First-principles data

At the HSE06 hybrid DFT level, S on O's site next to a vacancy of Zn in wurtzite ZnO (space group P63mc) (charge -1, spin 1/2, about Cs symmetry, nucleus: S with 3 Zn at 2.30 to 2.31 Å, part of the defect and with the most spin) (remark: this charge is never the stable one; the isotropic part lacks core polarization) shows an isotropic ³³S hyperfine coupling a of 91.0 MHz and an axial ³³S hyperfine coupling b (A∥ = a + 2b) of 55.8 MHz.
At the r²SCAN on HSE06 geometries level, the S_Si–Bi_Si pair in c-silicon (charge 0, spin 1/2, about Cs symmetry, nucleus: S with 3 Si at 2.30 to 2.33 Å, part of the defect, 2.33 Å from the atom with the most spin) (remark: probably depends on the cell's size; the isotropic part lacks core polarization) shows an isotropic ³³S hyperfine coupling a of 143 MHz and an axial ³³S hyperfine coupling b (A∥ = a + 2b) of 3.35 MHz.
At the DD-PBE0 on HSE06 geometries level, Ga on Si's site next to S on C's site in 4H-SiC (space group P63mc) (4H polytype, charge 0, spin 1/2, on the hexagonal site of C and the hexagonal site of Si, about C1 symmetry, nucleus: S with 3 Si at 2.16 to 2.19 Å and 1 Ga at 2.28 Å, part of the defect, 2.19 Å from the atom with the most spin) (remark: may not be the lowest state of this charge; the cell is far too small for this state; sensitive to the k-mesh; the isotropic part lacks core polarization) shows an isotropic ³³S hyperfine coupling a of 60.9 MHz and an axial ³³S hyperfine coupling b (A∥ = a + 2b) of 1.52 MHz.
At the HSE06 hybrid DFT level, the Si_Ge–S_Ge pair in germanium-I (at the measured lattice, charge +1, spin 1/2, about Cs symmetry, nucleus: S with 1 Si at 2.26 Å and 2 Ge at 2.45 Å, part of the defect, 2.97 Å from the atom with the most spin) (remark: the isotropic part lacks core polarization) shows an isotropic ³³S hyperfine coupling a of 106 MHz and an axial ³³S hyperfine coupling b (A∥ = a + 2b) of 7.61 MHz.
At the r²SCAN on HSE06 geometries level, the Ta_Hf–S_O pair in monoclinic hafnium dioxide (space group P21/c) (charge -1, spin 1, on the O site with 3 Hf at a mean 2.08 Å, about C1 symmetry, nucleus: S with 1 Ta at 2.33 Å, 3 Hf at 2.37 to 3.07 Å and 1 O at 2.68 Å, part of the defect, 2.33 Å from the atom with the most spin) (remark: the isotropic part lacks core polarization) shows an isotropic ³³S hyperfine coupling a of -5.44 MHz and an axial ³³S hyperfine coupling b (A∥ = a + 2b) of -0.54 MHz.
At the HSE06 hybrid DFT level, S on N's site next to Ti on Al's site in wurtzite AlN (space group P63mc) (charge 0, spin 1, about C3v symmetry, nucleus: S with 3 Al at 2.20 Å and 1 Ti at 2.35 Å, part of the defect, 2.35 Å from the atom with the most spin) (remark: the isotropic part lacks core polarization) shows an isotropic ³³S hyperfine coupling a of -9.77 MHz and an axial ³³S hyperfine coupling b (A∥ = a + 2b) of -0.31 MHz.
According to PBEsol on HSE06 geometries, the H_i–S_O pair in α-quartz silicon dioxide (space group P3221) (charge 0, spin 1/2, about C1 symmetry, nucleus: S with 2 Si at 2.08 to 2.09 Å and 1 H at 2.21 Å, part of the defect, 2.21 Å from the atom with the most spin) (remark: this charge is never the stable one; the isotropic part lacks core polarization) has an isotropic ³³S hyperfine coupling a of 22.0 MHz and an axial ³³S hyperfine coupling b (A∥ = a + 2b) of 17.3 MHz.
At the HSE06 hybrid DFT level, O on P's site next to S on P's site in zinc-blende GaP (space group F-43m) (charge +1, spin 1/2, about Cs symmetry, nucleus: S with 4 Ga at 2.42 to 2.46 Å, part of the defect, 2.46 Å from the atom with the most spin) (remark: this charge is never the stable one; the isotropic part lacks core polarization) shows an isotropic ³³S hyperfine coupling a of 26.6 MHz and an axial ³³S hyperfine coupling b (A∥ = a + 2b) of 4.16 MHz.